DFT results

Crystal, Case, Functional, Remark, Result
"self-supporting (101)-cut sheet of orthorhombic HfO2 (polar space group Pmn2_1, No. 31) made up of 6 layers of cations", "Miller indices on a 3.4 × 5.1 × 3.8 Å lattice, 2 H2O per 26 Å² cell on each face, face names set by the polarization of the unrelaxed cut", r2SCAN+rVV10, "not checked against measurements; the film left that phase as it relaxed, and what it became depends on the search", mean bond length of O bound to 4 cations (at the polarization's negative face) 2.17 Å; mean Bader charge of O bound to 4 cations (at the polarization's negative face) -1.34 e; mean bond length of OH bound to 1 cation (at the polarization's negative face) 2.04 Å; mean Bader charge of OH bound to 1 cation (at the polarization's negative face) -0.65 e; mean bond length of OH bound to 2 cations (at the polarization's negative face) 2.10 Å; mean Bader charge of OH bound to 2 cations (at the polarization's negative face) -0.67 e
isolated slab with 6 metal-atom layers built from bulk ferroelectric Pca21 Hf0.5Zr0.5O2 in the (010) orientation, "polar c axis, alternating Hf and Zr planes, 2 O adsorbed as peroxide on each surface per 27 Å² cell", r2SCAN+rVV10, not checked against measurements, mean bond length of O bound to 4 cations (at the face with the lower vacuum level) 2.18 Å; mean Bader charge of O bound to 4 cations (at the face with the lower vacuum level) -1.30 e; mean bond length of peroxide O bound to 2 cations (at the face with the lower vacuum level) 2.33 Å; mean Bader charge of peroxide O bound to 2 cations (at the face with the lower vacuum level) -0.69 e
isolated slab with 6 metal-atom layers built from bulk ferroelectric Pca21 ZrO2 in the (001) orientation, "polar axis c, with 1 × (O²⁻ added on the positive face and O²⁻ taken off on the negative face) per 27 Å² cell, faces named by its polarization as cut", r2SCAN+rVV10, "not checked against measurements; the film left that phase as it relaxed, and what it became depends on the search", mean bond length of O bound to 4 cations (at the polarization's positive face) 2.25 Å; mean Bader charge of O bound to 4 cations (at the polarization's positive face) -1.38 e